Computed values

formula & symmetry & system & theory & remark & result \\
\hline
TeSe$_3$O & P1, No. 1 & - & RS-DDH & - & calculated minimum direct band gap 1.757 eV \\
CdZn4Se5 & I4/mmm & on the lattice of PbZn4Se5 & r²SCAN & - & mean nearest-neighbour (NN) spacing 2.640 Å; avg. NN distance at the Cd site (6 neighbors) 2.820 Å \\
zircon-type LuCrO$_4$ & - & spin-polarized, FM & GGA-PBEsol & - & electronic DOS in a window of about ±0.4 eV centered on the Fermi energy 0.407 states/eV per atom; spin polarisation near the Fermi level 92.69 %; maximum local spin moment 0.905 μ_B \\
MgAuCl$_3$ & R$\bar{3}$, No. 148 & - & GGA-PBEsol & doubtful & directional harmonic mean hole mass ⟨1/m$_h$*⟩⁻¹ 7.549 m_e \\
mu-Ta$_7$Ni$_6$ & - & - & r²SCAN & - & electronic DOS in a window of about ±0.4 eV centered on the Fermi energy 0.895 states/eV per atom \\
Nb$_2$Co$_7$ & C2/m, No. 12 & - & r²SCAN & - & electronic DOS in a window of about ±0.2 eV centered on the Fermi energy 1.171 states/eV per atom; spin polarisation near the Fermi level -49.57 %; maximum local spin moment 1.567 μ_B \\
MgCuAgZn6 & Cm & +0.75% biaxial strain in the (010) plane & GGA-PBEsol & - & electronic DOS in a window of about ±0.2 eV centered on the Fermi energy 0.268 states/eV per atom; energy difference ΔE with respect to the unstrained lattice 0.798 meV atom⁻¹; mean in-plane stress σ$_∥$ (positive = tensile) 0.976 GPa \\
C$_8$H$_{26}$Al$_2$N$_4$ & P$\bar{1}$, No. 2 & - & GLLB-SC & - & CBM effective mass 1.21 m_e \\
HfSn3O8 & Cmmm & -2.25% biaxial strain in the (100) plane & GGA-PBEsol & - & distance from Hf to its farthest first-shell neighbor 2.061 Å; strain perpendicular to the (100) plane 1.014 % \\
WMo$_2$Ni$_2$ & I4mm, No. 107 & under uniaxial strain of -2.4% in the [001] direction, other dimensions fixed & r2SCAN+rVV10 & - & electronic DOS in a window of about ±0.2 eV centered on the Fermi energy 0.296 states/eV per atom \\
CaPbTe$_2$ & P4/mmm, No. 123 & - & GGA-PBEsol & - & single-crystal elastic constant C33 110.7 GPa; single-crystal elastic constant C44 13.21 GPa; ν$_H$ 0.264; longitudinal wave velocity of the polycrystalline aggregate 3.429 km s⁻¹; transverse acoustic velocity v$_T$ in polycrystalline form 1.942 km s⁻¹; elastic-constant Debye temperature T$_D$ 201.4 K \\
Au$_2$Cu$_3$ & C2/m, No. 12 & - & r²SCAN & - & formation energy from the elements -0.04 eV/atom \\
Zr12Al5TlN6 & P-62m & - & PET-OMat-S (machine-learned potential) & - & lowest zone-center optical phonon frequency (negative if imaginary) 56.26 1/cm \\
TaAg2 & P6422 & - & PET-MAD-S 1.6 (machine-learned potential) & - & volume per atom 17.3 A^3/atom \\
TlCuSe & P6$_3$/mmc, No. 194 & - & GGA-PBEsol & - & cell length a 4.105 Å; length of lattice vector c 9.348 Å; ρ 8.445 g/cm^3; mean nearest-neighbour (NN) spacing 2.689 Å \\
V$_2$CrFe & Fm$\bar{3}$m, No. 225 & - & BEEF-vdW & - & volume per atom 12.0 A^3/atom \\